Computed values

compound & symmetry & method & remark & formation energy per atom [eV atom⁻¹] \\
\hline
RhNi$_{3}$ & I4/mmm & r2SCAN & doubtful: it includes the strain energy of another functional's geometry & 0.00 \\